Calculated properties

We ran DFT (r2SCAN) on In8Bi in I4/mmm, No. 139 and found that its n(In 5s) per atom summed over filled states is 1.4, its E_F-referenced center of mass of the occupied In 5s partial DOS is -4.47 eV, its n(In 5p) per atom summed over filled states is 1.7, its E_F-referenced center of mass of the occupied In 5p partial DOS is -3.52 eV, its n(Bi 6s) per atom summed over filled states is 1.8 and its E_F-referenced center of mass of the occupied Bi 6s partial DOS is -10.65 eV.
When Li2Fe(PO4)2 in P-1 is calculated with r2SCAN+U, the n(Fe 3d) per atom summed over filled states is 5.6, the barycentre of the filled part of the Fe 3d band referenced to the valence band edge E_v is -5.71 eV, the n(P 3p) per atom summed over filled states is 1.0, the barycentre of the filled part of the P 3p band referenced to the valence band edge E_v is -4.84 eV, the n(O 2p) per atom summed over filled states is 5.0 and the barycentre of the filled part of the O 2p band referenced to the valence band edge E_v is -2.65 eV.
When Cs2CaThS4 in P2/m is calculated with r2SCAN+rVV10, the n(Cs 5p) per atom summed over filled states is 6.0, the barycentre of the filled part of the Cs 5p band referenced to the valence band edge E_v is -7.89 eV, the n(Th 6d) per atom summed over filled states is 2.2, the n(Th 5f) per atom summed over filled states is 0.6, the barycentre of the filled part of the Th 5f band referenced to the valence band edge E_v is -0.89 eV and the n(S 3p) per atom summed over filled states is 5.0.
We ran DFT (r2SCAN) on La2PtCu3As4 in P-4m2, No. 115 and found that its n(La 5d) per atom summed over filled states is 2.1, its n(La 4f) per atom summed over filled states is 0.2, its E_F-referenced center of mass of the occupied La 4f partial DOS is -1.88 eV, its n(Pt 5d) per atom summed over filled states is 9.0, its E_F-referenced center of mass of the occupied Pt 5d partial DOS is -3.48 eV and its n(Cu 3d) per atom summed over filled states is 9.7.
We ran DFT (r2SCAN) on Ca12Pd6Sn in Im-3, No. 204 and found that its n(Pd 4d) per atom summed over filled states is 9.7, its E_F-referenced center of mass of the occupied Pd 4d partial DOS is -2.90 eV, its n(Sn 5s) per atom summed over filled states is 1.8, its E_F-referenced center of mass of the occupied Sn 5s partial DOS is -6.94 eV, its n(Sn 5p) per atom summed over filled states is 4.4 and its E_F-referenced center of mass of the occupied Sn 5p partial DOS is -1.52 eV.
We ran r2SCAN+rVV10 on W2MoTe2Se2S2 in P3m1, No. 156 and found that its n(W 5d) per atom summed over filled states is 5.1, its barycentre of the filled part of the W 5d band referenced to the valence band edge E_v is -3.39 eV, its n(Mo 4d) per atom summed over filled states is 5.2, its barycentre of the filled part of the Mo 4d band referenced to the valence band edge E_v is -3.36 eV, its n(Te 5s) per atom summed over filled states is 1.8 and its barycentre of the filled part of the Te 5s band referenced to the valence band edge E_v is -11.44 eV.
We ran DFT (r2SCAN) on La2CuIn2 in C2/m and found that its n(In 5s) per atom summed over filled states is 1.2, its E_F-referenced center of mass of the occupied In 5s partial DOS is -5.41 eV, its n(In 5p) per atom summed over filled states is 2.3 and its E_F-referenced center of mass of the occupied In 5p partial DOS is -1.51 eV.
We ran DFT (r2SCAN) on AgPbSF in P4/nmm, No. 129 and found that its n(Ag 4d) per atom summed over filled states is 9.8, its barycentre of the filled part of the Ag 4d band referenced to the valence band edge E_v is -3.62 eV, its n(Pb 6s) per atom summed over filled states is 1.9, its barycentre of the filled part of the Pb 6s band referenced to the valence band edge E_v is -6.99 eV, its n(Pb 6p) per atom summed over filled states is 0.9 and its barycentre of the filled part of the Pb 6p band referenced to the valence band edge E_v is -4.17 eV.
When Ca2NiPd4Ge3 in P-4m2, No. 115 is calculated with DFT (r2SCAN), the n(Ge 4p) per atom summed over filled states is 3.1 and the E_F-referenced center of mass of the occupied Ge 4p partial DOS is -3.33 eV.
When MoMn2 in P6_3/mmc, No. 194 is calculated with DFT (r2SCAN), the n(Mo 4d) per atom summed over filled states is 5.4, the E_F-referenced center of mass of the occupied Mo 4d partial DOS is -2.28 eV, the n(Mn 3d) per atom summed over filled states is 5.7 and the E_F-referenced center of mass of the occupied Mn 3d partial DOS is -2.91 eV.
We ran DFT (r2SCAN) on Ba2ZnMoN4 in Pmmn, No. 59 and found that its n(Ba 5p) per atom summed over filled states is 5.9, its barycentre of the filled part of the Ba 5p band referenced to the valence band edge E_v is -12.04 eV, its n(Zn 3d) per atom summed over filled states is 9.9, its barycentre of the filled part of the Zn 3d band referenced to the valence band edge E_v is -6.05 eV, its n(Mo 4d) per atom summed over filled states is 4.0 and its barycentre of the filled part of the Mo 4d band referenced to the valence band edge E_v is -3.51 eV.
When Nb4CoP in P4/mcc, No. 124 is calculated with DFT (r2SCAN), the n(Nb 4d) per atom summed over filled states is 4.3, the E_F-referenced center of mass of the occupied Nb 4d partial DOS is -2.23 eV, the n(Co 3d) per atom summed over filled states is 7.8, the E_F-referenced center of mass of the occupied Co 3d partial DOS is -2.21 eV, the n(P 3p) per atom summed over filled states is 3.5 and the E_F-referenced center of mass of the occupied P 3p partial DOS is -5.12 eV.
When Y(CN2)F in Cmcm, No. 63 is calculated with DFT (r2SCAN), the n(F 2p) per atom summed over filled states is 5.6 and the barycentre of the filled part of the F 2p band referenced to the valence band edge E_v is -4.21 eV.
When Cs2UNpS4 in P2/m, No. 10 is calculated with r2SCAN+rVV10, the n(Np 5f) per atom summed over filled states is 4.1, the E_F-referenced center of mass of the occupied Np 5f partial DOS is -1.38 eV, the n(S 3p) per atom summed over filled states is 4.7 and the E_F-referenced center of mass of the occupied S 3p partial DOS is -3.90 eV.
When SrZrPd6 in P4/mmm is calculated with DFT (r2SCAN), the n(Zr 4d) per atom summed over filled states is 2.7, the E_F-referenced center of mass of the occupied Zr 4d partial DOS is -3.10 eV, the n(Pd 4d) per atom summed over filled states is 9.4 and the E_F-referenced center of mass of the occupied Pd 4d partial DOS is -2.59 eV.
We ran DFT (r2SCAN) on Li3YBi2Se6 in C2/m and found that its n(Y 4d) per atom summed over filled states is 1.7, its n(Bi 6s) per atom summed over filled states is 2.0, its barycentre of the filled part of the Bi 6s band referenced to the valence band edge E_v is -10.08 eV, its n(Bi 6p) per atom summed over filled states is 2.2, its n(Se 4p) per atom summed over filled states is 4.8 and its barycentre of the filled part of the Se 4p band referenced to the valence band edge E_v is -2.09 eV.
We ran r2SCAN+rVV10 on C11H9N3O2S in P21 and found that its n(N 2p) per atom summed over filled states is 2.8, its barycentre of the filled part of the N 2p band referenced to the valence band edge E_v is -6.42 eV, its n(S 3p) per atom summed over filled states is 3.7 and its barycentre of the filled part of the S 3p band referenced to the valence band edge E_v is -3.91 eV.
We ran DFT (r2SCAN) on V5Ge2Si in I4/mcm, No. 140 and found that its n(V 3d) per atom summed over filled states is 4.0, its E_F-referenced center of mass of the occupied V 3d partial DOS is -1.83 eV, its n(Ge 4s) per atom summed over filled states is 1.4, its E_F-referenced center of mass of the occupied Ge 4s partial DOS is -9.61 eV, its n(Ge 4p) per atom summed over filled states is 3.1 and its E_F-referenced center of mass of the occupied Ge 4p partial DOS is -3.65 eV.
We ran DFT (r2SCAN) on YMn2Al5 in I4/mmm, No. 139 and found that its n(Y 4d) per atom summed over filled states is 2.7, its E_F-referenced center of mass of the occupied Y 4d partial DOS is -2.23 eV, its n(Mn 3d) per atom summed over filled states is 5.8, its E_F-referenced center of mass of the occupied Mn 3d partial DOS is -2.56 eV, its n(Al 3p) per atom summed over filled states is 2.2 and its E_F-referenced center of mass of the occupied Al 3p partial DOS is -3.25 eV.
When Ba2Rh4SnSb3 in P-4m2, No. 115 is calculated with DFT (r2SCAN), the n(Sn 5p) per atom summed over filled states is 2.7, the E_F-referenced center of mass of the occupied Sn 5p partial DOS is -2.94 eV, the n(Sb 5s) per atom summed over filled states is 1.6, the E_F-referenced center of mass of the occupied Sb 5s partial DOS is -9.87 eV, the n(Sb 5p) per atom summed over filled states is 3.6 and the E_F-referenced center of mass of the occupied Sb 5p partial DOS is -3.44 eV.
When Cs2BaPb4 in Cmcm is calculated with DFT (r2SCAN), the n(Cs 5p) per atom summed over filled states is 6.0, the E_F-referenced center of mass of the occupied Cs 5p partial DOS is -10.69 eV, the n(Ba 5p) per atom summed over filled states is 6.0, the E_F-referenced center of mass of the occupied Ba 5p partial DOS is -14.65 eV, the n(Pb 6s) per atom summed over filled states is 1.7 and the E_F-referenced center of mass of the occupied Pb 6s partial DOS is -8.40 eV.
When Ba3GdInS6 in R-3c, No. 167 is calculated with r2SCAN+rVV10, the n(Ba 5p) per atom summed over filled states is 6.0, the barycentre of the filled part of the Ba 5p band referenced to the valence band edge E_v is -11.77 eV, the n(Gd 5d) per atom summed over filled states is 1.8, the n(Gd 4f) per atom summed over filled states is 7.1, the barycentre of the filled part of the Gd 4f band referenced to the valence band edge E_v is -3.90 eV and the n(In 5s) per atom summed over filled states is 0.9.
When K2SrCu3F12 in R-3m, No. 166 is calculated with DFT (r2SCAN), the n(K 3p) per atom summed over filled states is 6.0, the E_F-referenced center of mass of the occupied K 3p partial DOS is -11.53 eV, the n(Cu 3d) per atom summed over filled states is 8.8, the E_F-referenced center of mass of the occupied Cu 3d partial DOS is -3.84 eV, the n(F 2p) per atom summed over filled states is 5.7 and the E_F-referenced center of mass of the occupied F 2p partial DOS is -3.60 eV.
We ran DFT (r2SCAN) on Hf2Rh4Pt2B in I4/mmm, No. 139 and found that its n(Hf 5d) per atom summed over filled states is 2.8, its E_F-referenced center of mass of the occupied Hf 5d partial DOS is -3.36 eV, its n(Rh 4d) per atom summed over filled states is 8.3, its E_F-referenced center of mass of the occupied Rh 4d partial DOS is -2.86 eV, its n(Pt 5d) per atom summed over filled states is 8.8 and its E_F-referenced center of mass of the occupied Pt 5d partial DOS is -4.17 eV.